Calculated properties

Within DFT (r2SCAN), the (11-20) face of Mn6PtSi (space group P-6m2) is found to have a surface formation energy of 1.67 J/m^2.